First-principles data

Task: estimate the transition-state theory on r²SCAN+rVV10 result for the reaction SiH2Cl2(g) → SiHCl2* + H* (dissociative adsorption) at the two atoms of one dimer (bare Ge and bare Ge) on clean Si(001)-2x1 surface whose first and second atomic layers are Ge (2.36 nm² slab cell) (remark: this method missed its lab check on barriers).
Answer: log10 of the rate constant in s⁻¹ from the adsorbed state at 800 °C 9.0 and log10 of the rate constant in s⁻¹ from the adsorbed state at 1000 °C 9.5

Task: estimate the transition-state theory on RPBE//r²SCAN+rVV10 result for the etch step (*Si)2(*SiH)Si(NH2) + H2O(g) + H2O(g) → (*Si)(*SiH)Si(NH2)(OH) + *SiH + H2O(g) (H2O breaking the Si-Si back bond, with a second H2O as the proton's relay) on Si(100)-(2×1), with one NH2 and one H on each dimer, and every NH2 on the same side of the row (1.18 nm² cell) (remark: r2SCAN+rVV10 missed its lab check on barriers).
Answer: log10 of the rate constant in s⁻¹ for reaction from the adsorbed state at 25 °C -22.1

Q: What does transition-state theory on HSE06-D3(BJ)//r²SCAN+rVV10 give for the reaction O-H* + SiMe3(NEt2) → O-SiMe2(NEt2)* + CH4 (first ligand exchange) on hydroxylated (101) surface of α-cristobalite SiO$_2$, 4.9 OH nm⁻², all single silanols (1.63 nm² slab cell) (remark: r2SCAN+rVV10 missed its lab check on barriers)?
A: The log10 of the rate constant in s⁻¹ from the adsorbed state at 100 °C is -15.0, the log10 of the rate constant in s⁻¹ from the adsorbed state at 200 °C is -9.0, the log10 of the rate constant in s⁻¹ from the adsorbed state at 300 °C is -5.1 and the log10 of the rate constant in s⁻¹ from the adsorbed state at 400 °C is -2.4.